First-principles data

Compound  Symmetry  System  Method  Remark  Computed bandgap energy [eV]  experimental value
O1 Sn1  I4/m  biaxial ε_∥ = +2.4%, (100) plane  HSE06  -  1.73  unstrained O1 Sn1 (P4/nmm): band gap 0.7 eV
Ga2 S1 Se1 Te1  Cm  -  HSE06  -  1.56  -
Cd1 Hg2 S4 Zn1  Ama2  -  HSE06  -  1.32  -
Fe1 Mn2 Pd2 Pt1  P4mm  lattice fixed to that of Mn2FePtNi2  mBEEF  -  0.00  -
S1 Sn5 Te4  R-3m  at 4 gigapascals  HSE06  -  0.00  -
Cd1 Cr1 I6 Tl1  P312  -  HSE06  -  1.59  -
NaCl  R3m  on the lattice of AgCl  PBEsol  -  5.15  unstrained NaCl (Fm-3m): band gap 8.7 eV (single crystal, direct)
Be1 Mg1 S6 Zn4  Cm  +2% [100] uniaxial strain  evGW0@r2SCAN  -  4.36  -
MgPb3S4  R-3m  -  r2SCANh  -  0.98  -
Ga1 Lu1 O3  Pm-3m  -  DD-RSH-CAM  -  5.58  -
Mn6 S4 Se1 Te1  Cm  -  HSE06  not the ground state  1.32  -
Au1 O1 Te1 Y1  Cmme  -  r2SCANh  -  0.91  -
Mn1 Mo1 Se4  C2/m  -  PBEsol+DMFT  -  0.00  -
C7H5P  Pc  +1% [010] uniaxial strain  r2SCAN+D3(BJ)  -  2.92  -
Bi2 O1 Sr5 Te1  P4/mmm  -  HSE06  -  1.40  -
Se2 Te1 Zn3  I-4m2  +3% [100] uniaxial strain  HSE06  -  1.92  -